Relaxed structures from a DFT study of the reaction O-H* + Ti(NMe2)4 → O-Ti(NMe2)3* + HNMe2 (first ligand exchange) on Si0.5Ge0.5(100), with OH on each dimer's Si and H on its Ge, on alternate sides of the row

They can include metastable forms and reference structures, such as a clean host or a free molecule. Learned potentials proposed many of the starting structures, and made any amorphous part.

A slab (C8Ge28H48N4O4Si28Ti), relaxed in r2SCAN+rVV10 with the first 32 atoms held:
121
Lattice="11.0667 0 0 0 11.0667 0 0 0 30" pbc="T T F"
H 3.598 0.842 6.015
H 9.121 0.841 6.005
H 4.704 1.916 6.021
H 10.257 1.954 6.036
H 0.807 3.582 6.037
H 6.372 3.599 6.016
H 1.93 4.685 6.029
H 7.483 4.721 6.046
H 9.133 6.326 6.044
H 3.584 6.371 6
H 4.724 7.489 6.036
H 10.237 7.505 6.044
H 0.831 9.102 6.049
H 6.342 9.119 6.042
H 1.928 10.234 6.016
H 7.467 10.225 6.018
Ge 2.767 0 6.959
Ge 8.3 0 6.959
Si 0 2.767 6.959
Ge 5.533 2.767 6.959
Ge 2.767 5.533 6.959
Si 8.3 5.533 6.959
Si 0 8.3 6.959
Si 5.533 8.3 6.959
Si 1.383 1.383 8.343
Ge 6.917 1.383 8.343
Si 4.15 4.15 8.343
Ge 9.683 4.15 8.343
Si 1.383 6.917 8.343
Si 6.917 6.917 8.343
Ge 4.15 9.683 8.343
Ge 9.683 9.683 8.343
Si 2.724 2.811 9.675
Si 0.052 5.517 9.704
Ge 5.531 5.531 9.719
Ge 2.753 8.273 9.741
Si 8.26 8.304 9.687
Si 5.547 11.054 9.716
Ge 0.004 0.037 9.761
Ge 8.332 2.738 9.784
Ge 4.118 1.396 10.992
Ge 9.671 6.908 10.991
Si 1.375 4.138 11.136
Si 6.928 4.157 11.055
Si 1.397 9.688 11.065
Si 9.722 1.397 11.218
Ge 4.152 6.908 11.22
Ge 6.906 9.668 11.161
Si 8.28 5.537 12.339
Ge 5.528 2.792 12.389
Ge 11.062 8.314 12.397
Si 2.772 11.053 12.352
Si 0.042 2.769 12.56
Ge 2.724 5.495 12.644
Si 5.532 8.297 12.616
Ge 8.346 11.061 12.618
Si 1.455 1.292 13.804
Ge 9.646 4.241 13.823
Si 6.981 6.837 13.811
Si 4.084 9.756 13.821
Ge 6.841 1.427 13.921
Si 9.767 9.621 13.917
Ge 4.229 4.1 14.003
Ge 1.274 6.966 13.992
Si 5.022 0.415 15.096
Ge 3.278 2.142 15.126
Ge 7.815 3.303 15.137
Si 6.13 5.069 15.138
Ge 8.766 7.794 15.094
Ge 2.258 8.902 15.12
Si 0.487 10.622 15.079
Si 10.469 6.029 15.181
H 8.291 8.177 16.505
O 0.025 0.024 16.608
H 2.85 2.406 16.585
H 8.214 2.968 16.586
H 2.699 8.604 16.567
O 5.395 10.931 16.62
O 10.683 5.442 16.688
O 5.962 5.478 16.74
H 3.074 6.224 16.803
H 0.587 0.678 17.035
H 5.309 6.152 16.952
H 6.005 0.407 17.127
H 1.852 4.995 17.085
H 3.558 4.623 17.415
C 2.786 5.4 17.48
H 10.711 6.031 17.51
H 10.512 8.509 17.627
H 1.043 3.202 17.828
H 10.446 2.673 18.094
H 1.081 8.282 18.274
H 8.685 7.02 18.486
C 0.02 8.221 18.519
C 0.341 2.866 18.591
H 4.12 7.361 18.723
N 2.624 5.881 18.837
H 0.709 1.908 18.998
N 10.745 6.88 18.967
H 4.678 5.787 19.322
C 3.835 6.492 19.339
C 9.338 6.775 19.334
H 10.865 8.977 19.286
N 0.204 3.848 19.642
H 9.1 5.758 19.649
Ti 0.961 5.611 19.723
H 9.088 7.463 20.154
H 9.348 3.217 20.251
H 3.695 6.84 20.362
C 10.351 3.399 20.667
H 10.688 2.457 21.125
H 10.255 4.145 21.46
N 1.16 6.153 21.531
H 0.318 8.064 21.462
H 2.041 4.282 21.902
C 0.785 7.386 22.177
C 1.787 5.207 22.43
H 1.659 7.896 22.609
H 2.715 5.611 22.859
H 0.073 7.212 22.998
H 1.124 4.941 23.266

A slab (C8Ge28H48N4O4Si28Ti), relaxed in r2SCAN+rVV10 with the first 32 atoms held:
121
Lattice="11.0667 0 0 0 11.0667 0 0 0 30" pbc="T T F"
H 3.598 0.842 6.015
H 9.121 0.841 6.005
H 4.704 1.916 6.021
H 10.257 1.954 6.036
H 0.807 3.582 6.037
H 6.372 3.599 6.016
H 1.93 4.685 6.029
H 7.483 4.721 6.046
H 9.133 6.326 6.044
H 3.584 6.371 6
H 4.724 7.489 6.036
H 10.237 7.505 6.044
H 0.831 9.102 6.049
H 6.342 9.119 6.042
H 1.928 10.234 6.016
H 7.467 10.225 6.018
Ge 2.767 0 6.959
Ge 8.3 0 6.959
Si 0 2.767 6.959
Ge 5.533 2.767 6.959
Ge 2.767 5.533 6.959
Si 8.3 5.533 6.959
Si 0 8.3 6.959
Si 5.533 8.3 6.959
Si 1.383 1.383 8.343
Ge 6.917 1.383 8.343
Si 4.15 4.15 8.343
Ge 9.683 4.15 8.343
Si 1.383 6.917 8.343
Si 6.917 6.917 8.343
Ge 4.15 9.683 8.343
Ge 9.683 9.683 8.343
Si 2.724 2.811 9.676
Si 0.052 5.517 9.703
Ge 5.531 5.531 9.72
Ge 2.754 8.273 9.741
Si 8.26 8.304 9.687
Si 5.546 11.054 9.716
Ge 0.004 0.037 9.762
Ge 8.332 2.737 9.784
Ge 4.117 1.395 10.995
Ge 9.673 6.909 10.988
Si 1.373 4.137 11.135
Si 6.929 4.157 11.056
Si 1.399 9.688 11.065
Si 9.721 1.396 11.218
Ge 4.153 6.909 11.22
Ge 6.904 9.669 11.161
Si 8.285 5.536 12.336
Ge 5.527 2.791 12.39
Ge 11.063 8.315 12.394
Si 2.774 11.05 12.356
Si 0.04 2.768 12.562
Ge 2.72 5.497 12.64
Si 5.531 8.301 12.618
Ge 8.345 11.06 12.619
Si 1.453 1.29 13.804
Ge 9.642 4.238 13.828
Si 6.991 6.844 13.8
Si 4.084 9.754 13.832
Ge 6.841 1.428 13.922
Si 9.77 9.62 13.916
Ge 4.223 4.1 13.998
Ge 1.273 6.968 13.987
Si 5.024 0.419 15.102
Ge 3.274 2.141 15.127
Ge 7.793 3.318 15.136
Si 6.109 5.106 15.122
Ge 8.769 7.796 15.095
Ge 2.258 8.893 15.129
Si 0.49 10.617 15.082
Si 10.474 6.029 15.177
H 8.284 8.186 16.5
O 0.024 0.021 16.61
H 2.833 2.405 16.583
H 8.196 2.98 16.587
O 5.887 5.715 16.649
H 2.685 8.585 16.577
O 5.403 10.974 16.637
O 10.708 5.441 16.683
H 3.204 6.129 16.903
H 6.176 0.315 17.037
H 0.595 0.665 17.042
H 1.863 5.006 17.126
H 5.315 5.219 17.242
H 10.71 6.021 17.509
H 3.495 4.497 17.563
C 2.799 5.354 17.568
H 10.483 8.49 17.645
H 0.881 3.274 17.83
H 10.346 2.654 18.225
H 1.031 8.274 18.346
H 8.643 6.946 18.419
C 0.267 2.892 18.646
C 11.03 8.201 18.554
H 4.168 7.266 18.812
N 2.598 5.861 18.907
H 0.714 1.949 19.005
N 10.688 6.852 18.982
C 9.269 6.72 19.292
H 10.774 8.946 19.321
C 3.806 6.446 19.447
H 4.619 5.704 19.512
H 9.045 5.7 19.608
N 0.163 3.854 19.721
Ti 0.914 5.621 19.771
H 8.972 7.407 20.097
H 3.628 6.838 20.449
H 9.389 3.122 20.452
C 10.407 3.349 20.801
H 10.819 2.419 21.221
H 10.331 4.081 21.607
N 1.06 6.206 21.567
H 10.97 7.941 21.609
H 2.257 4.496 21.808
C 0.496 7.321 22.282
C 1.866 5.334 22.396
H 1.279 7.952 22.727
H 2.727 5.865 22.826
H 10.91 6.987 23.103
H 1.284 4.91 23.228

A slab (C8Ge28H48N4O4Si28Ti), relaxed in r2SCAN+rVV10 with the first 32 atoms held:
121
Lattice="11.0667 0 0 0 11.0667 0 0 0 30" pbc="T T F"
H 3.598 0.842 6.015
H 9.121 0.841 6.005
H 4.704 1.916 6.021
H 10.257 1.954 6.036
H 0.807 3.582 6.037
H 6.372 3.599 6.016
H 1.93 4.685 6.029
H 7.483 4.721 6.046
H 9.133 6.326 6.044
H 3.584 6.371 6
H 4.724 7.489 6.036
H 10.237 7.505 6.044
H 0.831 9.102 6.049
H 6.342 9.119 6.042
H 1.928 10.234 6.016
H 7.467 10.225 6.018
Ge 2.767 0 6.959
Ge 8.3 0 6.959
Si 0 2.767 6.959
Ge 5.533 2.767 6.959
Ge 2.767 5.533 6.959
Si 8.3 5.533 6.959
Si 0 8.3 6.959
Si 5.533 8.3 6.959
Si 1.383 1.383 8.343
Ge 6.917 1.383 8.343
Si 4.15 4.15 8.343
Ge 9.683 4.15 8.343
Si 1.383 6.917 8.343
Si 6.917 6.917 8.343
Ge 4.15 9.683 8.343
Ge 9.683 9.683 8.343
Si 2.722 2.812 9.673
Si 0.047 5.517 9.704
Ge 5.532 5.531 9.717
Ge 2.755 8.275 9.743
Si 8.261 8.305 9.688
Si 5.548 11.05 9.715
Ge 0.004 0.036 9.762
Ge 8.334 2.738 9.786
Ge 4.115 1.392 10.984
Ge 9.666 6.907 10.994
Si 1.367 4.134 11.132
Si 6.929 4.16 11.054
Si 1.397 9.689 11.068
Si 9.72 1.391 11.221
Ge 4.163 6.914 11.22
Ge 6.91 9.67 11.165
Si 8.267 5.546 12.348
Ge 5.533 2.78 12.372
Ge 11.061 8.312 12.396
Si 2.768 11.062 12.354
Si 0.034 2.765 12.564
Ge 2.726 5.495 12.62
Si 5.545 8.301 12.627
Ge 8.348 11.058 12.633
Si 1.45 1.296 13.817
Ge 9.631 4.241 13.817
Si 6.989 6.846 13.847
Si 4.092 9.77 13.813
Ge 6.839 1.434 13.929
Si 9.769 9.605 13.928
Ge 4.224 4.091 13.958
Ge 1.29 6.962 13.975
Si 5.013 0.43 15.102
Ge 3.273 2.166 15.128
Ge 7.792 3.325 15.148
Si 6.075 5.077 15.135
Ge 8.806 7.77 15.134
Ge 2.277 8.896 15.104
Si 0.494 10.605 15.08
Si 10.518 5.99 15.175
H 8.347 8.17 16.547
H 2.735 8.604 16.546
H 2.852 2.489 16.578
H 8.21 2.979 16.591
O 10.776 5.321 16.634
O 5.39 10.94 16.624
O 0.034 11.039 16.619
O 5.754 5.47 16.721
H 5.291 6.3 16.867
H 6.012 0.409 17.124
H 0.619 0.585 17.076
H 2.486 6.17 17.099
H 0.189 5.734 17.424
H 0.791 8.076 17.896
H 2.471 4.678 18.05
H 8.214 5.788 17.976
H 10.972 3.226 18.076
C 2.394 5.764 18.118
H 1.328 2.204 18.319
N 1.13 6.145 18.73
H 3.25 6.135 18.7
H 9.274 6.989 18.721
C 0.41 2.578 18.804
C 8.602 6.156 18.935
C 0.989 7.589 18.862
H 10.818 1.719 19.002
H 8.028 3.563 18.955
H 1.897 8.045 19.28
H 7.748 6.549 19.507
H 0.158 7.838 19.529
N 9.282 5.107 19.665
C 8.418 3.969 19.9
N 0.732 3.301 20.018
Ti 0.083 5.083 20.019
H 8.956 3.177 20.423
H 7.551 4.254 20.513
H 2.347 2.089 20.621
C 1.395 2.486 21.005
H 0.778 1.623 21.296
H 2.413 5.709 21.311
N 0.361 5.794 21.758
H 1.604 3.071 21.901
C 1.743 6.043 22.11
H 1.934 7.112 22.282
H 9.479 6.025 22.464
C 10.504 6.211 22.784
H 2.029 5.506 23.027
H 10.608 7.284 23.007
H 10.678 5.668 23.724

A slab (C8Ge28H48N4O4Si28Ti), relaxed in r2SCAN+rVV10 with the first 32 atoms held:
121
Lattice="11.0667 0 0 0 11.0667 0 0 0 30" pbc="T T F"
H 3.598 0.842 6.015
H 9.121 0.841 6.006
H 4.704 1.916 6.021
H 10.257 1.954 6.036
H 0.807 3.582 6.037
H 6.372 3.599 6.017
H 1.93 4.685 6.029
H 7.483 4.721 6.046
H 9.133 6.326 6.044
H 3.584 6.371 6
H 4.724 7.488 6.036
H 10.237 7.505 6.044
H 0.831 9.102 6.049
H 6.342 9.119 6.042
H 1.928 10.234 6.017
H 7.467 10.225 6.018
Ge 2.767 0 6.959
Ge 8.3 0 6.959
Si 0 2.767 6.959
Ge 5.533 2.767 6.959
Ge 2.767 5.533 6.959
Si 8.3 5.533 6.959
Si 0 8.3 6.959
Si 5.533 8.3 6.959
Si 1.383 1.383 8.343
Ge 6.917 1.383 8.343
Si 4.15 4.15 8.343
Ge 9.683 4.15 8.343
Si 1.383 6.917 8.343
Si 6.917 6.917 8.343
Ge 4.15 9.683 8.343
Ge 9.683 9.683 8.343
Si 2.723 2.813 9.675
Si 0.051 5.517 9.703
Ge 5.53 5.531 9.72
Ge 2.752 8.275 9.742
Si 8.261 8.304 9.688
Si 5.546 11.055 9.715
Ge 0.004 0.035 9.763
Ge 8.333 2.737 9.784
Ge 4.116 1.397 10.99
Ge 9.673 6.908 10.991
Si 1.372 4.138 11.137
Si 6.93 4.157 11.054
Si 1.396 9.686 11.07
Si 9.722 1.396 11.219
Ge 4.151 6.909 11.22
Ge 6.907 9.671 11.158
Si 8.286 5.534 12.338
Ge 5.53 2.789 12.384
Ge 11.064 8.306 12.403
Si 2.771 11.056 12.353
Si 0.039 2.769 12.564
Ge 2.718 5.499 12.642
Si 5.532 8.303 12.612
Ge 8.344 11.062 12.62
Si 1.453 1.294 13.809
Ge 9.643 4.238 13.832
Si 6.983 6.84 13.798
Si 4.085 9.759 13.819
Ge 6.839 1.43 13.923
Si 9.768 9.62 13.916
Ge 4.221 4.095 13.985
Ge 1.273 6.96 14.007
Si 5.02 0.418 15.097
Ge 3.278 2.149 15.128
Ge 7.789 3.322 15.135
Si 6.089 5.097 15.118
Ge 8.774 7.787 15.09
Ge 2.266 8.899 15.12
Si 0.49 10.615 15.08
Si 10.473 6.015 15.204
H 8.282 8.168 16.502
O 0.021 0.006 16.609
H 2.855 2.446 16.579
H 8.192 2.98 16.584
H 2.724 8.618 16.562
O 5.399 10.935 16.621
O 10.664 5.441 16.713
O 5.744 5.588 16.671
H 0.527 0.719 17.012
H 6.205 6.383 16.957
H 6.011 0.414 17.121
H 3.079 6.367 17.377
H 1.803 5.143 17.455
H 0.317 2.773 17.64
H 10.667 6.027 17.563
H 10.754 8.544 17.657
H 3.494 4.694 17.764
C 2.738 5.474 17.92
H 1.282 7.985 18.194
C 0.247 8.123 18.505
H 1.826 2.938 18.561
H 8.76 7.502 18.568
C 0.756 2.751 18.652
H 9.215 3.491 18.813
N 10.738 6.858 18.944
H 0.624 1.739 19.067
N 2.549 5.756 19.333
H 0.225 8.885 19.299
C 9.359 7.052 19.372
N 0.138 3.737 19.505
H 4.089 7.18 19.514
H 8.892 6.102 19.635
C 9.804 3.455 19.742
Ti 0.774 5.488 19.895
H 4.563 5.518 19.891
C 3.743 6.244 19.977
H 9.676 2.457 20.183
H 9.293 7.722 20.242
H 9.376 4.174 20.447
H 3.557 6.428 21.036
H 1.208 7.782 21.337
N 0.626 5.807 21.76
C 0.899 7.163 22.187
H 0.008 3.942 22.465
H 0.016 7.636 22.639
C 0.196 4.95 22.837
H 1.709 7.196 22.93
H 10.344 5.324 23.312
H 0.962 4.884 23.623

A slab (C6Ge28H41N3O4Si28Ti), relaxed in r2SCAN+rVV10 with the first 32 atoms held:
111
Lattice="11.0667 0 0 0 11.0667 0 0 0 30" pbc="T T F"
H 3.598 0.842 6.015
H 9.121 0.841 6.005
H 4.704 1.916 6.021
H 10.257 1.954 6.036
H 0.807 3.582 6.037
H 6.372 3.599 6.016
H 1.93 4.685 6.029
H 7.483 4.721 6.046
H 9.133 6.326 6.044
H 3.584 6.371 6
H 4.724 7.489 6.036
H 10.237 7.505 6.044
H 0.831 9.102 6.049
H 6.342 9.119 6.042
H 1.928 10.234 6.016
H 7.467 10.225 6.018
Ge 2.767 0 6.959
Ge 8.3 0 6.959
Si 0 2.767 6.959
Ge 5.533 2.767 6.959
Ge 2.767 5.533 6.959
Si 8.3 5.533 6.959
Si 0 8.3 6.959
Si 5.533 8.3 6.959
Si 1.383 1.383 8.343
Ge 6.917 1.383 8.343
Si 4.15 4.15 8.343
Ge 9.683 4.15 8.343
Si 1.383 6.917 8.343
Si 6.917 6.917 8.343
Ge 4.15 9.683 8.343
Ge 9.683 9.683 8.343
Si 2.722 2.81 9.674
Si 0.05 5.513 9.702
Ge 5.535 5.53 9.721
Ge 2.755 8.276 9.742
Si 8.259 8.304 9.687
Si 5.543 11.054 9.716
Ge 0.003 0.039 9.762
Ge 8.333 2.739 9.786
Ge 4.113 1.395 10.993
Ge 9.666 6.9 10.985
Si 1.367 4.129 11.134
Si 6.934 4.16 11.062
Si 1.4 9.695 11.064
Si 9.718 1.395 11.222
Ge 4.161 6.914 11.218
Ge 6.905 9.671 11.159
Ge 5.53 2.786 12.382
Si 8.283 5.54 12.356
Ge 11.063 8.307 12.374
Si 2.766 11.062 12.365
Si 0.033 2.764 12.572
Ge 2.729 5.49 12.617
Si 5.54 8.307 12.624
Ge 8.339 11.061 12.623
Si 1.45 1.3 13.831
Ge 9.645 4.238 13.846
Si 6.989 6.85 13.831
Si 4.09 9.768 13.828
Ge 6.829 1.427 13.932
Si 9.772 9.606 13.895
Ge 4.223 4.098 13.975
Ge 1.286 6.959 13.952
Si 4.999 0.437 15.117
Ge 3.261 2.179 15.147
Ge 7.785 3.319 15.141
Si 6.096 5.084 15.128
Ge 8.805 7.777 15.108
Ge 2.265 8.88 15.097
Si 0.498 10.593 15.061
Si 10.527 6.018 15.187
H 8.362 8.174 16.53
O 0.127 0.018 16.608
H 2.83 2.51 16.587
H 8.157 3.004 16.602
H 2.678 8.599 16.555
O 5.376 10.95 16.639
O 5.857 5.484 16.726
O 10.844 5.556 16.699
H 5.435 6.331 16.895
H 10.695 10.452 17.131
H 5.793 0.52 17.224
H 3.272 5.575 17.295
H 0.259 2.698 17.538
H 2.045 6.775 17.733
H 9.732 2.018 17.86
C 2.703 5.998 18.135
C 10.617 2.456 18.339
Ti 0.082 5.193 18.511
H 3.406 3.48 18.685
H 8.679 6.304 18.653
N 1.932 4.981 18.819
H 3.412 6.493 18.816
H 0.021 1.679 18.958
H 9.048 8.006 18.959
N 10.283 3.63 19.119
C 2.742 3.953 19.423
C 9.155 6.989 19.364
N 10.544 6.638 19.575
H 8.351 3.018 19.7
H 2.107 3.185 19.863
C 9.295 3.377 20.136
H 0.15 8.57 20.092
H 3.381 4.368 20.216
H 8.582 6.942 20.302
C 0.163 7.536 20.468
H 1.202 7.227 20.589
H 9.09 4.287 20.701
H 9.642 2.608 20.842
H 10.758 7.548 21.461

A slab (C6Ge28H41N3O4Si28Ti), relaxed in r2SCAN+rVV10 with the first 32 atoms held:
111
Lattice="11.0667 0 0 0 11.0667 0 0 0 30" pbc="T T F"
H 3.598 0.842 6.015
H 9.121 0.841 6.005
H 4.704 1.916 6.021
H 10.257 1.954 6.036
H 0.807 3.582 6.037
H 6.372 3.599 6.016
H 1.93 4.685 6.029
H 7.483 4.721 6.046
H 9.133 6.326 6.044
H 3.584 6.371 6
H 4.724 7.489 6.036
H 10.237 7.505 6.044
H 0.831 9.102 6.049
H 6.342 9.119 6.042
H 1.928 10.234 6.016
H 7.467 10.225 6.018
Ge 2.767 0 6.959
Ge 8.3 0 6.959
Si 0 2.767 6.959
Ge 5.533 2.767 6.959
Ge 2.767 5.533 6.959
Si 8.3 5.533 6.959
Si 0 8.3 6.959
Si 5.533 8.3 6.959
Si 1.383 1.383 8.343
Ge 6.917 1.383 8.343
Si 4.15 4.15 8.343
Ge 9.683 4.15 8.343
Si 1.383 6.917 8.343
Si 6.917 6.917 8.343
Ge 4.15 9.683 8.343
Ge 9.683 9.683 8.343
Si 2.723 2.81 9.674
Si 0.05 5.515 9.702
Ge 5.535 5.529 9.721
Ge 2.755 8.276 9.742
Si 8.259 8.304 9.687
Si 5.546 11.054 9.716
Ge 0.002 0.039 9.762
Ge 8.332 2.738 9.786
Ge 4.116 1.395 10.991
Ge 9.667 6.904 10.988
Si 1.367 4.131 11.133
Si 6.933 4.158 11.063
Si 1.398 9.693 11.063
Si 9.718 1.395 11.223
Ge 4.161 6.913 11.218
Ge 6.908 9.672 11.16
Ge 5.528 2.786 12.386
Si 8.285 5.538 12.353
Ge 11.058 8.315 12.381
Si 2.768 11.06 12.357
Si 0.034 2.765 12.568
Ge 2.726 5.492 12.619
Si 5.542 8.304 12.62
Ge 8.342 11.06 12.628
Si 1.446 1.291 13.817
Ge 9.646 4.238 13.844
Si 6.993 6.849 13.825
Si 4.091 9.765 13.821
Ge 6.83 1.427 13.936
Si 9.765 9.605 13.914
Ge 4.221 4.101 13.98
Ge 1.282 6.962 13.954
Si 5 0.43 15.113
Ge 3.259 2.169 15.135
Ge 7.784 3.321 15.141
Si 6.098 5.089 15.126
Ge 8.797 7.774 15.118
Ge 2.269 8.881 15.096
Si 0.495 10.586 15.068
Si 10.524 6.018 15.189
H 8.332 8.167 16.529
H 2.816 2.484 16.581
H 8.157 3.009 16.603
H 2.685 8.599 16.554
O 5.359 10.939 16.638
O 0.038 10.98 16.618
O 5.864 5.501 16.722
O 10.857 5.54 16.692
H 5.506 6.378 16.887
H 0.703 0.359 17.15
H 5.91 0.445 17.178
H 3.326 5.502 17.316
H 0.232 2.709 17.541
H 2.102 6.726 17.7
H 9.704 2.027 17.873
C 2.74 5.949 18.133
C 10.593 2.466 18.346
Ti 0.095 5.201 18.509
H 8.73 6.355 18.612
H 3.379 3.415 18.715
N 1.941 4.954 18.817
H 3.44 6.447 18.821
H 9.139 8.055 18.883
H 11.054 1.686 18.974
N 10.278 3.645 19.122
C 9.211 7.047 19.314
C 2.722 3.917 19.441
N 10.588 6.664 19.555
H 8.337 3.062 19.701
H 2.066 3.172 19.892
H 0.228 8.59 20.035
C 9.284 3.411 20.138
H 3.367 4.329 20.23
H 8.623 7.032 20.244
C 0.218 7.566 20.437
H 1.248 7.236 20.574
H 9.09 4.329 20.694
H 9.618 2.643 20.851
H 10.804 7.61 21.425

A slab (C6Ge28H41N3O4Si28Ti), relaxed in r2SCAN+rVV10 with the first 32 atoms held:
111
Lattice="11.0667 0 0 0 11.0667 0 0 0 30" pbc="T T F"
H 3.598 0.842 6.015
H 9.121 0.841 6.005
H 4.704 1.916 6.021
H 10.257 1.954 6.036
H 0.807 3.582 6.037
H 6.372 3.599 6.016
H 1.93 4.685 6.029
H 7.483 4.721 6.046
H 9.133 6.326 6.044
H 3.584 6.371 6
H 4.724 7.489 6.036
H 10.237 7.505 6.044
H 0.831 9.102 6.049
H 6.342 9.119 6.042
H 1.928 10.234 6.016
H 7.467 10.225 6.018
Ge 2.767 0 6.959
Ge 8.3 0 6.959
Si 0 2.767 6.959
Ge 5.533 2.767 6.959
Ge 2.767 5.533 6.959
Si 8.3 5.533 6.959
Si 0 8.3 6.959
Si 5.533 8.3 6.959
Si 1.383 1.383 8.343
Ge 6.917 1.383 8.343
Si 4.15 4.15 8.343
Ge 9.683 4.15 8.343
Si 1.383 6.917 8.343
Si 6.917 6.917 8.343
Ge 4.15 9.683 8.343
Ge 9.683 9.683 8.343
Si 2.724 2.81 9.675
Si 0.052 5.516 9.704
Ge 5.536 5.528 9.721
Ge 2.753 8.273 9.741
Si 8.258 8.303 9.686
Si 5.547 11.053 9.716
Ge 0.003 0.041 9.759
Ge 8.331 2.74 9.786
Ge 4.119 1.396 10.993
Ge 9.668 6.906 10.99
Si 1.374 4.135 11.136
Si 6.934 4.16 11.066
Si 1.397 9.693 11.058
Si 9.721 1.4 11.219
Ge 4.155 6.906 11.217
Ge 6.904 9.666 11.16
Ge 5.524 2.793 12.392
Si 8.29 5.537 12.357
Ge 11.054 8.325 12.381
Si 2.774 11.05 12.351
Si 0.042 2.77 12.566
Ge 2.729 5.49 12.637
Si 5.531 8.294 12.618
Ge 8.344 11.061 12.614
Si 1.457 1.289 13.8
Si 6.983 6.841 13.819
Si 4.08 9.749 13.824
Ge 6.837 1.42 13.916
Ge 9.659 4.242 13.854
Si 9.76 9.62 13.914
Ge 4.229 4.099 14.012
Ge 1.274 6.973 13.953
Si 5.02 0.409 15.097
Ge 3.276 2.136 15.131
Ge 7.81 3.293 15.133
Si 6.135 5.068 15.142
Ge 8.769 7.797 15.102
Ge 2.247 8.889 15.112
Si 0.484 10.617 15.069
Si 10.495 6.063 15.181
H 8.324 8.153 16.53
O 0.028 0.019 16.602
H 2.835 2.387 16.59
H 8.194 2.953 16.586
H 3.272 5.929 16.617
H 2.649 8.569 16.564
O 5.397 10.923 16.619
O 5.991 5.466 16.749
O 10.782 5.676 16.722
H 0.603 0.664 17.025
H 2.149 4.618 16.977
H 5.48 6.253 16.96
H 6.043 0.373 17.107
C 2.861 5.312 17.435
H 0.222 8.428 17.801
H 3.682 4.714 17.852
N 2.213 6.127 18.438
H 3.618 7.701 18.391
Ti 0.348 5.833 18.473
H 9.754 8.953 18.498
H 9.625 2.851 18.727
C 10.739 8.535 18.743
H 9.105 4.538 18.842
C 3.109 7.035 19.106
C 9.729 3.772 19.318
H 0.213 9.279 19.346
H 0.903 2.284 19.38
N 0.042 4.21 19.396
N 10.638 7.263 19.433
H 3.889 6.488 19.656
H 2.561 7.655 19.815
C 0.924 3.221 19.959
H 1.948 3.593 19.974
H 9.312 3.582 20.318
H 8.878 7.711 20.502
C 9.899 7.34 20.668
H 0.635 2.965 20.989
H 9.839 6.357 21.134
H 10.383 8.027 21.377

A slab (C6Ge28H41N3O4Si28Ti), relaxed in r2SCAN+rVV10 with the first 32 atoms held:
111
Lattice="11.0667 0 0 0 11.0667 0 0 0 30" pbc="T T F"
H 3.598 0.842 6.015
H 9.121 0.841 6.006
H 4.704 1.916 6.021
H 10.257 1.954 6.036
H 0.807 3.582 6.037
H 6.372 3.599 6.017
H 1.93 4.685 6.029
H 7.483 4.721 6.046
H 9.133 6.326 6.044
H 3.584 6.371 6
H 4.724 7.488 6.036
H 10.237 7.505 6.044
H 0.831 9.102 6.049
H 6.342 9.119 6.042
H 1.928 10.234 6.017
H 7.467 10.225 6.018
Ge 2.767 0 6.959
Ge 8.3 0 6.959
Si 0 2.767 6.959
Ge 5.533 2.767 6.959
Ge 2.767 5.533 6.959
Si 8.3 5.533 6.959
Si 0 8.3 6.959
Si 5.533 8.3 6.959
Si 1.383 1.383 8.343
Ge 6.917 1.383 8.343
Si 4.15 4.15 8.343
Ge 9.683 4.15 8.343
Si 1.383 6.917 8.343
Si 6.917 6.917 8.343
Ge 4.15 9.683 8.343
Ge 9.683 9.683 8.343
Si 2.722 2.81 9.675
Si 0.051 5.517 9.703
Ge 5.537 5.529 9.722
Ge 2.753 8.273 9.741
Si 8.258 8.304 9.688
Si 5.547 11.055 9.715
Ge 0.002 0.04 9.761
Ge 8.331 2.736 9.786
Ge 4.117 1.394 10.991
Ge 9.67 6.908 10.988
Si 1.369 4.134 11.134
Si 6.935 4.157 11.065
Si 1.396 9.692 11.061
Si 9.718 1.396 11.222
Ge 4.159 6.91 11.217
Ge 6.905 9.672 11.161
Si 8.3 5.53 12.349
Ge 5.522 2.791 12.389
Ge 11.052 8.326 12.387
Si 2.777 11.047 12.352
Si 0.035 2.769 12.566
Ge 2.723 5.497 12.627
Si 5.534 8.304 12.619
Ge 8.339 11.062 12.627
Si 1.452 1.285 13.791
Si 6.993 6.841 13.796
Si 4.081 9.752 13.836
Ge 6.829 1.43 13.926
Ge 9.654 4.238 13.861
Si 9.76 9.618 13.928
Ge 4.211 4.097 13.993
Ge 1.277 6.975 13.953
Si 5.009 0.422 15.107
Ge 3.256 2.147 15.128
Ge 7.776 3.323 15.135
Si 6.085 5.106 15.113
Ge 8.785 7.77 15.102
Ge 2.252 8.884 15.125
Si 0.492 10.616 15.074
Si 10.53 6.032 15.199
H 8.282 8.143 16.513
O 0.046 0.042 16.602
H 2.791 2.429 16.575
H 8.161 2.974 16.586
H 2.656 8.559 16.575
O 5.386 10.944 16.632
O 5.748 5.617 16.659
O 10.872 5.607 16.717
H 6.177 6.437 16.92
H 0.649 0.663 17.024
H 5.978 0.435 17.144
H 2.69 6.074 17.348
H 3.439 4.473 17.391
C 3.024 5.271 18.018
H 10.638 9.097 18.123
H 10.232 3.242 18.322
Ti 0.307 5.693 18.527
H 9.608 7.696 18.463
H 3.848 5.673 18.622
N 1.934 4.797 18.846
H 8.601 3.515 18.941
C 10.432 8.303 18.854
H 1.944 9.034 18.956
N 0.531 7.477 19.106
H 2.702 2.858 19.151
C 9.667 3.555 19.207
N 10.064 4.882 19.628
C 1.648 8.219 19.632
C 2.315 3.716 19.72
H 2.506 7.562 19.775
H 10.075 8.779 19.779
H 9.845 2.811 19.997
H 1.459 3.387 20.31
H 3.11 4.027 20.413
H 8.231 5.403 20.535
H 1.399 8.672 20.603
C 9.308 5.369 20.755
H 9.639 6.372 21.026
H 9.439 4.719 21.632
